Simulation summary

Calculations on SrAuAl6 (space group P4/mmm, no. 123) with DFT-r2SCAN yield a lightness in the CIE L*a*b* color space of 79, a CIELAB red-green coordinate a* of -3, a color parameter b* of -4 and a colour coordinate C* (CIELAB) of 5.